Q: What does RPBE on r2SCAN+rVV10 geometries give for a wurtzite-type Al0.75Y0.25N(0001) capacitor with N-terminated TaN(111) electrodes at zero bias (8 cation planes thick, ordered alloy with zigzag chains of the rarer cation, rock-salt TaN strained to fit the film, abrupt single-domain model) (remark: not checked against measurements; the electrode is strained by up to 7.8%; an electrode reconstructed)?
A: The out-of-plane electric field in the film (negative if it opposes the polarization) is 1.4 MV/cm.

Q: What does ωB97M-V//ωB97X-D3(BJ) give for the gas-phase reaction between Al(CH3)3 and atomic H yielding Al(CH2)(CH3)2 and H2 by abstraction?
A: The Eckart tunneling factor at the highest transition state (100 °C) is 4.2, the Eckart tunneling factor at the highest transition state (200 °C) is 2.4, the Eckart tunneling factor at the highest transition state (300 °C) is 1.8 and the Eckart tunneling factor at the highest transition state (400 °C) is 1.5.

Q: What does ωB97M-V/SMD//B3LYP-D4 give for the aqueous cleavage of the Si-H bond of Si(OSiH3)2(SiH3)-H (a cluster model of silicon's native oxide) by water (3 further explicit waters, in pure water, associative path) (remark: this method missed its lab check)?
A: The electronic energy of the reactant complex relative to the separated reactants is -23.0 kJ/mol, the electronic energy of the first transition state relative to the separated reactants (Si-O forms and 2 H transfers) is 31.8 kJ/mol, the electronic energy of the intermediate relative to the separated reactants (adduct) is 19.4 kJ/mol, the electronic energy of the second transition state relative to the separated reactants (Si-H breaks and 2 H transfers) is 44.6 kJ/mol and the electronic energy of the product complex relative to the separated reactants is -103.4 kJ/mol.

Task: estimate the transition-state theory on optB88-vdW//r2SCAN+rVV10 result for tricarbonyl(trimethylenemethane)ruthenium adsorbed on a full inhibitor layer of (dimethylamino)trimethylsilane (bound by SiMe3(NMe2) → SiC5H14N* + ½ H2; 1.9 per nm²), less one molecule per cell, on bare Ru(0001) surface (1.57 nm² cell) (remark: not checked against measurements; with estimated vibrations).
Answer: Arrhenius activation energy of molecular desorption (250 °C) 3.22 eV, log10 of the rate constant of molecular desorption in s⁻¹ (150 °C) -20.2, log10 of the rate constant of molecular desorption in s⁻¹ (250 °C) -12.8 and log10 of the rate constant of molecular desorption in s⁻¹ (350 °C) -7.8

Q: What does rev-vdW-DF2 give for the band of the bend of OH bonded to Si (mixed with the Si-O stretch of OH bonded to Si; 2 modes per cell) at the reacting site before the step O-HfCl3* + NH3 → O-HfCl2(NH2)* + HCl (earlier: HfCl4 binds at O-H and loses Cl as HCl) on α-cristobalite SiO2(101) with 4.9 single silanols per nm² (1.6 nm² cell) (remark: such values missed their lab check in r2SCAN+rVV10)?
A: The harmonic wavenumber (intensity-weighted mean) is 891 cm-1.

Task: estimate the BEEF-vdW on rescaled rev-vdW-DF2 geometries result for Si-terminated NiSi2(111) with one Ni atom 3.8 Å below the surface replaced by Rh (remark: the same calculation in rev-vdW-DF2 missed its lab check on pure metals).
Answer: substitution energy (Rh taken from solid Rh, Ni returned to ferromagnetic solid Ni) -0.57 eV

Q: What does transition-state theory on HSE06-D3(BJ)//r2SCAN+rVV10 give for the reaction O-H* + HfCp2Me2 → O-Hf(C5H5)Me2* + CpH (HfCp2Me2 = bis(cyclopentadienyl)dimethylhafnium) on hydroxylated m-ZrO2(-111) with 4.5 × 10¹⁴ bridging OH/cm² (1.33 nm² cell, gas at 10 Pa) (remark: r2SCAN+rVV10 missed its lab check on sticking probabilities; a lower path may exist; includes a rearrangement of the surface; with estimated vibrations)?
A: The log10 of the rate constant of the reaction from the adsorbed state in s⁻¹ (250 °C) is 5.8.

Q: What does r2SCAN-D4//ωB97X-D3(BJ) give for gaseous Al(O2CH) (name: (formato)aluminium) (remark: not checked against measurements)?
A: The vertical ionization energy is 8.33 eV and the adiabatic ionization energy is 8.03 eV.

Q: What does ωB97M-V/SMD//B3LYP-D4 give for the second intermediate in the aqueous cleavage of the Ge-Sn bond of Ge(OH)3-SnH3 (a cluster model of GeSn) by water (3 further explicit waters, in pure water, associative path; at this point: with the bond broken and a new group on the center)?
A: The intrinsic atomic orbital charge on the central Ge is 1.79 e and the intrinsic atomic orbital charge on the leaving Sn is -0.07 e.

Task: estimate the DFT-LDA result for anatase-type TiO2 with Ti-site co-doping by 2 Sc and 1 Mo per 8 formula units (lowest arrangement found, stress-free, space group Cm, the ideal anatase cell's axes a ≤ b) (remark: the same calculation in PBEsol on the r2SCAN+rVV10 structure missed its lab check).
Answer: optical permittivity along a 6.32, optical permittivity along b 6.17 and optical permittivity along c 5.80

Q: What does r2SCAN+rVV10 give for the reaction SiH4(g) → SiH3* + H* (dissociative adsorption; SiH3 goes to the C atom and H to the Si atom) at an atom of a step's edge and the lower terrace's nearest (bare C and bare Si) on stepped (0001) surface of 4H-SiC (bilayer step height), all other surface sites capped by H (2.62 nm² cell)?
A: The zero-point correction to the activation barrier (from the adsorbed state) is -0.01 eV, the zero-point correction to the transition-state energy (relative to the separated reactants) is 0.01 eV, the zero-point correction to the adsorption energy before reaction is 0.02 eV and the zero-point correction to the reaction energy (from the separated reactants to the product) is 0.15 eV.

Task: estimate the r2SCAN with a full core hole result for an O atom (neighbours Zn at 1.86 Å (which has 3 O), Zn at 1.93 Å (4 O), In at 2.05 Å (5 O)) in underdense amorphous InGaZnO4 of density 4.75 g/cm³ (defect-free, quenched sample 1, 1 eV broadening, energy scale calibrated to ZnO's measured peak) (remark: such values missed their lab check; a learned potential made the glass).
Answer: onset of the O K-edge absorption (where the cross-section reaches 0.25 Mb) 531.60 eV, centroid of the O K-edge absorption (over 528 to 548 eV) 538.40 eV, peak energy of the O K-edge absorption (1st of 3 peaks) 533.6 eV, peak energy of the O K-edge absorption (2nd of 3 peaks) 536.1 eV and peak energy of the O K-edge absorption (3rd of 3 peaks) 542.7 eV

Q: What does PBE0-D3(BJ)//ωB97X-D3(BJ) give for an intermediate in the gas-phase ligand-exchange reaction AlH(CH3)2 + Al(C2H5)3 → AlH(C2H5)(CH3) + Al(C2H5)2(CH3) (singlet, with both the old and the new bonds) (remark: not checked against measurements)?
A: The enthalpy at 298 K relative to the separated reactants is -99.8 kJ/mol.

Task: estimate the HSE06 (relaxed in HSE06) result for a-InGaZnO (In:Ga:Zn = 4:1:1) with one O atom replaced by N (mean over sites, Fermi level at the conduction band minimum, against ½N2 and ½O2) (remark: a learned potential made the glass; not checked against measurements, and a related check on crystals missed).
Answer: formation energy (charge 0) 4.77 eV and formation energy (charge -1) 4.32 eV

Task: estimate the HSE06 ΔSCF on r2SCAN+rVV10 geometries result for a Ru atom (in C8H10O2Ru; bonded to 6 C, and to N of the surface) of the adsorbed product of the step Ru(dmbd)(CO)3 → Ru(dmbd)(CO)2* + CO (dmbd = 2,3-dimethylbutadiene) on β-Si3N4 (0001) facet functionalized with NH2 at 6.0/nm² and NH at 6.0/nm² (coverage 0.67 per nm²) (remark: not checked against measurements; the product may have lower forms; less sure for a transition metal in a compound).
Answer: core-level Ru 3d5/2 binding-energy shift (relative to Ru bonded to 7 C in gaseous Ru(dmbd)(CO)3) -2.36 eV

Q: What does DFT (r2SCAN) give for the Σ3 (112) symmetric tilt grain boundary about the [1-10] axis in CsCl-type RuAl, with Zn substituting for Al (2.29 solute atoms per nm²)?
A: The shortest Zn-Ru distance is 2.57 Å, the shortest Zn-Al distance is 2.62 Å, the Bader charge of the Zn solute is 0.17 e and the expansion normal to the boundary, relative to the clean one is -0.01 Å.

Task: estimate the optB88-vdW//rev-vdW-DF2 result for the reaction Co(iPr-amd)2(g) + 9 H2(g) → Co(s) + 4 HCN(g) + 12 CH4(g) (iPr-amd: N,N'-diisopropylacetamidinate) (remark: this method missed its lab check, putting depositions too far uphill).
Answer: electronic reaction energy -2.50 eV, reaction free energy with each gas at 1 bar (200 °C) -7.25 eV, reaction free energy with each gas at 1 bar (300 °C) -8.33 eV and reaction free energy with each gas at 1 bar (400 °C) -9.36 eV

Task: estimate the DFT-LDA result for wurtzite GaN with Sc on 45.8% of the cation sites (stress-free, one quasi-random Ga26Sc22N48 cell, uniform polarization reversal through the layered hexagonal structure) (remark: the same calculation in r2SCAN+rVV10 missed its lab check; real films switch at far lower fields).
Answer: intrinsic coercive field from the path's steepest slope (forward) 9.2 MV/cm and intrinsic coercive field from the path's steepest slope (backward) 9.5 MV/cm

Task: estimate the optB88-vdW//rev-vdW-DF2 result for the surface reaction cyclo[CH(SiH)CHCHCHCH]* → (C5H5)* + SiH* over the Ni/Si-terminated (111) plane of NiSi (remark: the same calculation in rev-vdW-DF2 missed its lab check).
Answer: activation barrier from the adsorbed reactant 0.43 eV

Q: What does r2SCAN + T-matrix and Boltzmann transport give for Cd at the Zn position in ZnO (zinc(II) oxide) (neutral, 1e20 defects/cm³) (remark: this method missed its lab check; the longest shear waves are probably too slow)?
A: The mean phonon-defect scattering rate (0.5 THz) is 0.028 ns⁻¹ and the mean phonon-defect scattering rate (1 THz) is 0.56 ns⁻¹.

Task: estimate the r2SCAN + Landauer transport result for Co substituting for Si at the (112)[1-10] symmetric tilt grain boundary in C11b MoSi2 (1.22 solute atoms per nm²) (remark: this method missed its lab check on pure metals' clean boundaries; what a magnetic solute adds depends strongly on the functional; the functionals differ on the solute's moment; may not be converged; sensitive to the cell, as the crystal has few channels).
Answer: specific resistance added to the clean boundary's 17.4 fΩ m², specific resistance 32.2 fΩ m², mean electron reflection probability 80.7 % and Landauer conductance per area 0.02503 ×10¹⁵ S/m²

Q: What does hybrid DFT (HSE06) give for the H–O complex (H_i–O_i) in zinc blende Si0.5Ge0.5 (space group F-43m) (an ordered alloy, charge 0, spin 1/2, about Cs symmetry, nucleus: Si with 1 H at 1.52 Å, 1 O at 1.63 Å and 2 Ge at 2.35 Å, 3.13 Å from the atom with the most spin) (remark: this charge is never the stable one; rough, as it's sensitive to the k-mesh; the isotropic part lacks core polarization)?
A: The principal ²⁹Si hyperfine value (smallest in size) is -9.17 MHz, the principal ²⁹Si hyperfine value (middle in size) is -9.61 MHz and the principal ²⁹Si hyperfine value (largest in size) is -15.5 MHz.

Task: estimate the DFT (r2SCAN) result for a Zn atom (with a share of the trapped electrons; neighbours O at 2.03, 2.03 and 2.07 Å; nearest metal In at 2.62 Å; 2.39 Å from the defect) at interstitial H (charge -1; as a hydroxyl; nearest metals Zn at 2.4 Å, In at 2.6 Å, Zn at 2.6 Å, In at 2.7 Å and Zn at 2.9 Å) in amorphous In-Ga-Zn oxide (In:Ga:Zn = 5:1:3) (remark: a learned potential made the glass; it may ionize in a larger cell; metals trap two of the electrons, and in HSE06 such forms are almost never as stable as charge +1; includes a lasting rearrangement of the glass).
Answer: gain of s electrons in the atom's sphere (relative to the same atom without the defect) 0.09

Q: What does PBE0-D3(BJ) on r2SCAN+rVV10 geometries give for the reaction Si-Si + NH3 → Si-NH2 + H-Si of one molecule with one Si-Si bond in H12Si108 model of a-Si:H with 10% H (at one 2.49 Å bond picked for a low transition state, with the attacked Si bonded to 4 Si, and the leaving Si to 4 Si at angles of 82°, 111° and 132° to the bond) (remark: not checked against measurements; a learned potential made the glass; some cells of the glass have a lower form)?
A: The energy of the molecule beside the bond before it reacts (relative to the free gas and the empty glass) is -0.11 eV.